A neutral Ga vacancy in InGaAl4As6 (P3m1) (48-atom cell, from the pure elements) was studied in SevenNet-l3i5 (machine-learned potential), where its energy of formation equals 2.25 eV.

Within LDA, Ge$_\text{Si}^{0}$ (next to 3 Ge and 1 Sn) in Si$_2$GeSn (#1) (32-atom cell, from the pure elements) (remark: doubtful: it includes the strain energy of another functional's geometry) is found to have an energy of formation of -0.16 eV.

Vac$_\text{Se}^{0}$ (site 3 of 9) in MoV$_4$SSe$_9$ (#160) (45-atom cell, from the pure elements) was studied in r2SCAN+D3(BJ) (remark: doubtful: it includes the strain energy of another functional's geometry), where its energy of formation equals 1.21 eV.

A neutral N vacancy in InGa4NAs4 (R3m) (40-atom cell, from the pure elements) was studied in LDA (remark: doubtful: it includes the strain energy of another functional's geometry), where its energy of formation equals 1.29 eV.

Within PBEsol, In$_\text{Ti}^{0}$ in Ti$_2$In$_2$N (#166) (35-atom cell, from the pure elements) is found to have an energy of formation of 3.49 eV.

Within PBEsol, a neutral V-on-Mn antisite in Mn2V2O7 (P-1) (66-atom cell, from the pure elements) is found to have an energy of formation of -1.29 eV.

Within PBEsol, C$_\text{i}^{0}$ in NbW$_3$Al$_2$N$_6$ (#1) (36-atom cell, from the pure elements) (remark: doubtful: it relaxed to a cell whose proportions differ from the given one's by over 8%) is found to have an energy of formation of 1.26 eV.

A neutral Zr vacancy (6-fold site) in Zr4AuN3 (P63/mmc) (48-atom cell, from the pure elements) was studied in PBEsol, where its energy of formation equals 4.22 eV.

Within PBEsol, a neutral H interstitial in InGa5Al2P8 (Pm) (32-atom cell, from the pure elements) is found to have an energy of formation of 1.88 eV.

Cu$_\text{Si}^{0}$ in Sc$_3$Cu$_4$Si$_2$ (#189) (27-atom cell, from the pure elements) was studied in BEEF-vdW (remark: doubtful: it includes the strain energy of another functional's geometry), where its energy of formation equals 1.65 eV.

Within PBEsol, Te$_\text{i}^{0}$ in Be$_5$Zn$_5$S$_8$Te$_2$ (#8) (40-atom cell, from the pure elements) is found to have an energy of formation of 4.12 eV.

Within r2SCAN, Mg$_\text{Ni}^{0}$ in MgRuNiAl (#216) (32-atom cell, from the pure elements) is found to have an energy of formation of 0.99 eV.

V$_\text{O}^{0}$ in Ba$_2$SrMgO (#123) (30-atom cell, from the pure elements) was studied in r2SCAN, where its energy of formation equals 5.99 eV.

V$_\text{Mg}^{0}$ (site 1 of 2) in Mg$_4$CdZnSe$_6$ (#10) (24-atom cell, from the pure elements) was studied in r2SCAN, where its energy of formation equals 4.32 eV.

Within PBEsol, Au$_\text{As}^{0}$ in SrAu$_4$As$_2$ (#136) (28-atom cell, from the pure elements) is found to have an energy of formation of 0.10 eV.

Within r2SCAN-L, Pd$_\text{Zr}^{0}$ in ZrIr$_2$Pd (#123) (32-atom cell, from the pure elements) (remark: doubtful: it includes the strain energy of another functional's geometry) is found to have an energy of formation of 4.00 eV.

Within r2SCAN, a neutral Ba vacancy in Ba2PdAu3Ga4 (P-4m2) (30-atom cell, from the pure elements) is found to have an energy of formation of 3.40 eV.

Within PET-OMAD-S (machine-learned potential), P$_\text{Pt}^{0}$ (next to 3 Sb) in La$_2$Pt$_2$SbP (#156) (24-atom cell, from the pure elements) is found to have an energy of formation of 1.28 eV.

Pt$_\text{i}^{0}$ in Y$_3$PtAuAgIn$_3$ (#143) (27-atom cell, from the pure elements) was studied in HSE06 (remark: doubtful: it includes the strain energy of another functional's geometry), where its energy of formation equals 0.82 eV.

Within PBEsol, Au$_\text{Pd}^{0}$ in MgPd$_2$Au$_5$ (#55) (32-atom cell, from the pure elements) is found to have an energy of formation of 0.34 eV.

V$_\text{Se}^{0}$ (site 7 of 8) in Sn$_4$PtS$_2$Se$_8$ (#156) (45-atom cell, from the pure elements) was studied in vdW-DF2 (remark: doubtful: it includes the strain energy of another functional's geometry), where its energy of formation equals 0.36 eV.

Within PET-OMAD-S+D3(BJ) (machine-learned potential), V$_\text{Zn}^{0}$ in CsKZn$_2$As$_2$ (#164) (24-atom cell, from the pure elements) is found to have an energy of formation of 1.88 eV.

Within HSE06, a neutral In-on-Au antisite in Au2In3Sn (P-4m2) (24-atom cell, from the pure elements) (remark: doubtful: it includes the strain energy of another functional's geometry) is found to have an energy of formation of 1.13 eV.

A neutral Se-on-W antisite (site 2 of 3) in NbW3SSe7 (Pm) (24-atom cell, from the pure elements) was studied in rVV10 (remark: doubtful: the cell, or its vacuum, may be too small for this result), where its energy of formation equals 4.21 eV.